Calculated properties

Compound, Space group, Case, Functional, Remark, Result
MgTi5(11-20) surface, P-6m2, 8.8 Å film, r²SCAN+rVV10, -, density of states within about 0.2 eV of the Fermi level 1.046 states/eV per atom
Y3Bi2S, P-3m1, -, r²SCAN-L, -, density of states within about 0.2 eV of the Fermi level 0.324 states/eV per atom
V2MoAu, P4/nmm, "(100) surface, 9.2 Å film", r²SCAN+SOC, -, density of states within about 0.2 eV of the Fermi level 0.902 states/eV per atom
TaNb10, C2/m, "(001) surface, 14.1 Å film", hybrid DFT (HSE06), -, density of states within about 0.2 eV of the Fermi level 0.864 states/eV per atom
AgCu, P4/nmm, "(001) surface, 14.0 Å film", r²SCAN+D3(BJ), -, density of states within about 0.2 eV of the Fermi level 0.279 states/eV per atom
La2AgSn2, -, "(100) thin film, about 8 Å thick (on the ordered crystal's own axes), with Y for the outermost La", DFT (r2SCAN), -, density of states within about 0.2 eV of the Fermi level 0.609 states/eV per atom
nickel germanide, -, "(10-10) thin film, about 10 Å thick", DFT (LDA), -, density of states within about 0.2 eV of the Fermi level 0.687 states/eV per atom
O3-type sodium titanium disulfide(11-20) surface, -, 13.9 Å film, DFT (LDA), -, density of states within about 0.2 eV of the Fermi level 0.545 states/eV per atom
trinickel phosphide, -, "(001) thin film, about 10 Å thick", HISS, -, density of states within about 0.2 eV of the Fermi level 0.345 states/eV per atom
LaScP(100) surface, I4/mmm, 8.3 Å film, DFT-PBEsol, -, density of states within about 0.2 eV of the Fermi level 1.278 states/eV per atom
VTi3C3N, R3m, "(11-20) surface, 7.5 Å film", HISS, -, density of states within about 0.2 eV of the Fermi level 0.246 states/eV per atom
Rh5Si3(010) surface, Pbam, 10.1 Å film, DFT (LDA), -, density of states within about 0.2 eV of the Fermi level 0.591 states/eV per atom
GaAlAsSb(010) surface, Cm, 13.3 Å film, DFT (LDA), -, density of states within about 0.2 eV of the Fermi level 0.357 states/eV per atom
LaPdGaAl2, -, "(100) thin film, about 9 Å thick ({100} on the underlying tetragonal axes)", DFT (LDA), -, density of states within about 0.2 eV of the Fermi level 0.681 states/eV per atom
InSnBi, I4mm, "(100) surface, 9.0 Å film", r²SCAN+SOC, doubtful, density of states within about 0.2 eV of the Fermi level 0.520 states/eV per atom
Y5PdIn4, P4/mmm, -, hybrid DFT (HSE06), -, density of states within about 0.2 eV of the Fermi level 0.426 states/eV per atom
Hf5In, P4/mmm, -, MS-B86bl, -, density of states within about 0.2 eV of the Fermi level 1.153 states/eV per atom
Sc5GeTe4(100) surface, I4/m, 13.7 Å film, DFT-PBEsol, -, density of states within about 0.2 eV of the Fermi level 0.673 states/eV per atom
Fe2Ni3Cu(110) surface, P4/mmm, 7.0 Å film, DFT (r2SCAN), -, density of states within about 0.2 eV of the Fermi level 0.778 states/eV per atom; spin polarisation near the Fermi level -68.15 %; largest spin moment on one atom 3.300 μB
Mg4ScZn5, P4/mmm, -, DFT (LDA), doubtful, density of states within about 0.2 eV of the Fermi level 0.410 states/eV per atom
YPd2Sn(10-10) surface, P63/mmc, 3.9 Å film, DFT-PBEsol, doubtful, density of states within about 0.2 eV of the Fermi level 0.625 states/eV per atom
MgYPt4Al2(11-20) surface, R-3m, 10.7 Å film, DFT (r2SCAN), -, density of states within about 0.2 eV of the Fermi level 0.403 states/eV per atom
BaPtPdIn2(100) surface, P4/nmm, 7.1 Å film, hybrid DFT (HSE06), "doubtful: the cells may differ in a second way, such as a distortion that only some of them made, so their differences needn't come from the stated change", density of states within about 0.2 eV of the Fermi level 0.380 states/eV per atom
Zr3Pt2AuAl3, P-62m, -, r²SCAN+SOC, -, density of states within about 0.2 eV of the Fermi level 0.468 states/eV per atom
SrAuGa2Sn(010) surface, Imm2, 9.3 Å film, AM05, doubtful, density of states within about 0.2 eV of the Fermi level 0.454 states/eV per atom
ZrSnS3Se, Cm, -, rev-vdW-DF2, -, density of states within about 0.2 eV of the Fermi level 0.178 states/eV per atom
LaFeCN(100) surface, P4/nmm, 3.6 Å film, MS1, doubtful, density of states within about 0.2 eV of the Fermi level 0.322 states/eV per atom
Sc2Co2Zn, -, "(100) thin film, about 10 Å thick (on the ordered crystal's own axes), with Fe for the outermost Co", DFT-PBEsol, -, density of states within about 0.2 eV of the Fermi level 0.912 states/eV per atom; spin polarisation near the Fermi level -28.67 %; largest spin moment on one atom 1.623 μB
β-ditantalum nitride, -, -, vdW-DF-cx, -, density of states within about 0.2 eV of the Fermi level 0.334 states/eV per atom
Mg3TiRh4(10-10) surface, R-3m, 6.3 Å film, mBEEF, -, density of states within about 0.2 eV of the Fermi level 0.572 states/eV per atom
MgYAu2, P63/mmc, -, hybrid DFT (HSE06), -, density of states within about 0.2 eV of the Fermi level 0.543 states/eV per atom
FeCoPt2(100) surface, I4/mmm, 7.5 Å film, DFT-PBEsol, -, density of states within about 0.2 eV of the Fermi level 0.933 states/eV per atom; spin polarisation near the Fermi level -39.52 %; largest spin moment on one atom 3.165 μB